First-principles data

Ga$_3$Cu$_3$S$_4$O$_2$ (P-1) / r2SCAN (remark: doubtful: it includes the strain energy of another functional's geometry) / ΔE$_f$ -0.76 eV/atom